Calculated properties

Formula	System	Method	Remark	Conduction band edge of the slab's upper half on the absolute (vacuum) scale [eV]
a rearranged form of amorphous Si3N4 with NH2 and NH, after adsorbing 6.9 HF per nm²	1.16 nm² cell	r2SCAN+rVV10	a rebuilt layer, which a real surface needn't reach; one patch of a glass that a learned potential made; the starting surface has a lower form	-1.01